SG4 predicts that a trigonal PtCu$_{4}$Ga(11$\bar{2}$0) slab [P$\bar{3}$m1, No. 164] (film 4.1 angstroms in thickness) has a vacuum work function of 4.50 eV.
r2SCAN predicts that a lead-on-silver substitution in rhombohedral Ba$_{4}$Ag$_{2}$Ga [R$\bar{3}$m, No. 166] (1/8 substitution) has a lattice parameter a of 5.811 angstrom, a lattice constant c of 28.39 angstrom, an average distance from the dopant site to its 8 nearest neighbors of 3.583 angstrom and a ΔV$_{atom}$/V$_{atom}$ of 1.611 %.
r2SCAN+rVV10 gives a copper-on-cadmium substitution (site 1 of 6) in orthorhombic ordered CdS$_{0.625}$Se$_{0.125}$Te$_{0.25}$ [Pmm2, No. 25] (1/16 substitution) (remark: doubtful: it includes the strain energy of another functional's geometry) a substitutional energy of 1.35 eV.
PET-OMat-S+D3(BJ) (machine-learned potential) gives the (100) surface of Ca2MgSe3 [Immm] (4.0 Å film) an E$_{surf}$ of 0.80 J/m^2.
TM gives an orthorhombic Ba$_{3}$Au(110) slab [Cmcm, No. 63] (film 12.6 angstroms in thickness) a vacuum work function of 2.43 eV.
MS-PBEl gives a nitrogen substitutional in AA-stacked graphite (C) (1/36 substitution) (remark: doubtful: it includes the strain energy of another functional's geometry) a substitutional energy of 1.37 eV.
PET-MAD-S 1.6 (machine-learned potential) gives rhombohedral Fr$_{3}$Cu$_{3}$Sb$_{2}$ [R$\bar{3}$m, No. 166] an elastic modulus C$_{44}$ of 6.55 GPa, a highest zone-center phonon frequency of the computed cell of 240.4 cm⁻¹, a ν$_{VRH}$ of 0.405, a speed of sound (longitudinal, polycrystalline) of 2.152 km/s, a transverse sound velocity v$_{t}$ of the polycrystalline aggregate of 0.860 km/s and a θ$_{D}$^el of 88.23 K.
PBEsol predicts that neutral interstitial iridium in tetragonal La$_{2}$TiIr$_{4}$Ge$_{3}$ [P$\bar{4}$m2, No. 115] (30-site supercell, all Δμ = 0 relative to the elemental phases) has a defect formation energy of 2.26 eV.
PBEsol predicts that tetragonal TaV$_{3}$Cr$_{2}$Co$_{2}$ [I4mm, No. 107] has a bulk modulus B$_{0}$ of 228 GPa.
HSE06 predicts that the (001) surface of In2BiTe [Cmcm] (12.4 Å film) (remark: doubtful: it includes the strain energy of another functional's geometry) has an E$_{surf}$ of 0.12 J/m^2.
r2SCAN+SOC predicts that ScPt2In [Fm-3m] has a density of states within about 0.2 eV of the Fermi energy of 0.436 states/eV per atom and a ⟨v$_{F}$⟩ of 7.470 10⁵ m/s.
HISS predicts that a monoclinic SrAsH(110) slab [P2$_{1}$/m, No. 11] (film 12.6 angstroms in thickness) has a calculated band gap of 1.78 eV.